With PET-OMat-S (machine-learned potential), we obtain for AuGa5Te8 in P-42m, tetragonal a modulus of rigidity (Hill average) of 15.56 GPa, a Young's modulus (Voigt–Reuss–Hill average) of 39.29 GPa, a single-crystal elastic constant C11 of 41.07 GPa, a single-crystal elastic constant C12 of 23.24 GPa, a single-crystal elastic constant C13 of 18.97 GPa and a single-crystal elastic constant C33 of 43.95 GPa.

Calculations on NiGe<sub>4</sub> in No. 125 with WC (remark: doubtful) yield a density of states N(E) averaged over approximately E<sub>F</sub> ± 0.2 eV of 0.354 states/eV per atom.

Calculations on SnMnTl<sub>2</sub>Cl<sub>6</sub> in No. 148 with PBEsol (remark: not the ground state) yield a heat of formation of -1.03 eV/atom.

With PBEsol, we obtain for the orthorhombic BeSiN<sub>2</sub> (010) surface (t<sub>film</sub> = 8.6 Å) a surface energy per unit area of 2.59 J/m2.

With PBEsol, we obtain for Au<sub>3</sub>LiNa<sub>2</sub>C<sub>6</sub> in No. 155 a modulus of rigidity (Hill average) of 19.06 GPa, a Young's modulus (Voigt–Reuss–Hill average) of 49.23 GPa, a highest Γ-point phonon frequency of the simulation cell of 1993 1/cm, an E<sub>mix</sub> (ref. LiAuC<sub>2</sub> and NaAuC<sub>2</sub>, both P-6m2) of 3.192 meV atom⁻¹ and a Hill-averaged Poisson ratio of 0.292.

Calculations on Ga<sub>4</sub>InAs<sub>2</sub>Sb<sub>3</sub> in No. 160 with PET-MAD-S 1.6 (machine-learned potential) yield a modulus of rigidity (Hill average) of 31.03 GPa, a Young's modulus (Voigt–Reuss–Hill average) of 77.86 GPa, a single-crystal elastic constant C11 of 98.85 GPa, a single-crystal elastic constant C12 of 32.58 GPa, a single-crystal elastic constant C13 of 25.86 GPa and a single-crystal elastic constant C33 of 110.0 GPa.

With r²SCAN, we obtain for the Hf<sub>3</sub>PTe<sub>3</sub> (010) surface in No. 11 (t<sub>film</sub> = 9.6 Å) an electron work function of 4.21 eV.

With HSE06, we obtain for AlRh<sub>5</sub> in No. 123 (remark: doubtful: it includes the strain energy of another functional's geometry) a heat of formation of -0.37 eV/atom.

With MACE-MPA-0 (machine-learned potential), we obtain for PtCo<sub>2</sub>Ir in No. 129 a single-crystal elastic constant C44 of 147.9 GPa, a Hill-averaged Poisson ratio of 0.297, a polycrystalline longitudinal elastic wave velocity v<sub>l</sub> of 5.138 km/s, a transverse elastic wave velocity in the polycrystal of 2.760 km/s and an elastic Debye temperature θ<sub>D</sub> of 387.9 K.

Calculations on a 2D sheet of Si<sub>2</sub>Te in No. 63 (1-layer) with LDA yield an electron work function of 4.20 eV.

Calculations on the point defect Se<sub>Sn</sub><sup>×</sup> in SnPb<sub>2</sub>SeTe<sub>2</sub> in No. 156 (cell size N<sub>atoms</sub> = 24) with rSCAN yield a total spin magnetic moment of the cell of 1.992 μB and a largest local magnetic moment (spin contribution) of 0.534 μB.

With SCAN+rVV10, we obtain for W substituting for Ta (site 2 of 2) in Ta3Ti2VC6 in P-1 (1 in 6) a density of states N(E) averaged over approximately E<sub>F</sub> ± 0.4 eV of 0.350 states/eV per atom.

Calculations on Sr2GeO4 in P21/c with SCAN+rVV10 (remark: doubtful: it includes the strain energy of another functional's geometry) yield a heat of formation of -2.84 eV/atom.

With PBEsol, we obtain for NiZrTiSi<sub>3</sub> in No. 6 a volume per atom of 14.8 Å^3/atom.

With HSE06, we obtain for the InPd<sub>2</sub>Np<sub>2</sub> (100) surface in No. 127 (t<sub>film</sub> = 3.8 Å) (remark: not the ground state) a spin polarization near E<sub>F</sub> of 48.11 % and a largest local magnetic moment (spin contribution) of 3.788 μB.

Calculations on the Mn<sub>2</sub>TaHf (110) surface in No. 123 (t<sub>film</sub> = 6.5 Å) with PBEsol (remark: doubtful) yield a density of states N(E) averaged over approximately E<sub>F</sub> ± 0.2 eV of 1.141 states/eV per atom and a largest local magnetic moment (spin contribution) of 1.812 μB.

With r²SCAN, we obtain for Ag<sub>2</sub>Pd<sub>5</sub>La in No. 139 a density of states N(E) averaged over approximately E<sub>F</sub> ± 0.2 eV of 0.228 states/eV per atom.

With PBEsol, we obtain for the PdSr<sub>3</sub>Ba<sub>2</sub> (100) surface in No. 71 (t<sub>film</sub> = 8.8 Å) an electron work function of 2.53 eV.

With LDA, we obtain for the (0001) surface of Li2ZnSi in P63/mmc (8.1 Å film) (remark: doubtful: it includes the strain energy of another functional's geometry) a surface energy per unit area of 0.48 J/m2.

With HSE06, we obtain for the (11-20) surface of KLiTlSb in R3m (9.4 Å film) a surface energy per unit area of 0.33 J/m2.

With PBEsol, we obtain for Sb substituting for Si in V3Mo3Si2 in R32 (1 in 8) a substitutional energy of 1.59 eV.

Calculations on the point defect Cu<sub>Co</sub><sup>×</sup> in Cu<sub>3</sub>Co<sub>3</sub>S<sub>8</sub> in No. 166 (cell size N<sub>atoms</sub> = 28) with r²SCAN+rVV10 yield a density of states N(E) averaged over approximately E<sub>F</sub> ± 0.4 eV of 0.552 states/eV per atom.

Calculations on the NiTe (100) surface in No. 87 (t<sub>film</sub> = 4.5 Å) with PBEsol yield an electron work function of 4.53 eV.

Calculations on the Zn<sub>2</sub>MgTe<sub>3</sub> (010) surface in No. 9 (t<sub>film</sub> = 13.2 Å) with HSE06 yield a calculated minimum direct band gap of 2.751 eV.